Computed values

At the rev-vdW-DF2//r2SCAN+rVV10 level, the reaction Si2H6 → SiH3* + SiH3* on bare Si(100) in the p(2×2) buckled-dimer reconstruction (1.18 nm² cell) (remark: r2SCAN+rVV10 missed its lab check on barriers; a lower path may exist; an approximate top, which may be no true saddle) shows an activation barrier (from the adsorbed state) of 0.71 eV and a transition-state energy (relative to the separated reactants) of 0.11 eV.
At the rev-vdW-DF2//r2SCAN+rVV10 level, the etch step (*O)SiCl3 + HF(g) → *OH + SiCl3F(g) (HF breaking the last Si-O back bond; once the site has reacted with 1 HCl) on (0001) face of alpha-quartz SiO2 bearing 9.7 geminal silanols per square nanometer (1.44 nm² cell) (remark: r2SCAN+rVV10 missed its lab check on barriers; a higher saddle may lie on the way) shows an activation barrier (from the adsorbed state) of 1.24 eV, a transition-state energy (relative to the separated reactants) of 0.83 eV and a reverse barrier (from the adsorbed products) of 1.79 eV.
According to optB88-vdW//r2SCAN+rVV10, the reaction NH2* + phenol → OPh* + NH3 on amorphous Si3N4, surface groups: 4.3 NH2/nm² + 4.3 NH/nm² (1.16 nm² cell) (remark: r2SCAN+rVV10 missed its lab check on barriers; its edge-sharing tetrahedra may be unusually reactive; one patch of a glass that a learned potential made; the slab has a lower form) has an activation barrier (from the adsorbed state) of 1.16 eV and a transition-state energy (relative to the separated reactants) of 0.00 eV.